First-principles data

Compound, Symmetry, System, Method, Remark, Result
BaSrLi2Bi2Te6, "Pm, No. 6", -, LAK, doubtful: it includes the strain energy of another functional's geometry, enthalpy of formation -0.92 eV per atom
Sr3Pd6Bi2Sb, "P-3m1, No. 164", -, LDA, -, "near-Fermi-level density of states (DOS, window half-width ≈ 0.4 eV) 0.342 states/eV per atom"
AgCu5Zn4(110) surface, "P4/mmm, No. 123", 8.3 Å film, GAM, "doubtful: the cells may differ in a second way, such as a distortion that only some of them made, so their differences needn't come from the stated change", "near-Fermi-level density of states (DOS, window half-width ≈ 0.2 eV) 0.333 states/eV per atom"
ZrTa2Pt2Se10, "P3m1, No. 156", "point defect V_Pt⁰ (site 1 of 2), 45-atom cell", rVV10, -, "near-Fermi-level density of states (DOS, window half-width ≈ 0.4 eV) 0.427 states/eV per atom"